DFT results

Within r2SCAN+rVV10 shifted to the HSE06 gap, CsRb₂SbCl₆ in R3 is found to have a lowest photon energy with direct absorption coefficient α_dir ≥ 1 μm⁻¹ of 4.54 eV, a theoretical offset of the absorption onset above the band gap of 0.01 eV, a lowest photon energy with direct absorption coefficient α_dir ≥ 10 μm⁻¹ of 4.57 eV, a direct optical absorption coefficient α at λ = 589 nm of 0.00 per μm and a photovoltaic efficiency limit of a 0.5 μm film from direct optical transitions of 0.0 %.
Within r2SCAN shifted to the HSE06 gap, SrCaAg₂F₆ in P2₁/c is found to have a lowest photon energy with direct absorption coefficient α_dir ≥ 1 μm⁻¹ of 4.97 eV, a theoretical offset of the absorption onset above the band gap of 0.81 eV, a lowest photon energy with direct absorption coefficient α_dir ≥ 10 μm⁻¹ of 7.01 eV, a direct optical absorption coefficient α at λ = 589 nm of 0.00 per μm and a photovoltaic efficiency limit of a 0.5 μm film from direct optical transitions of 0.0 %.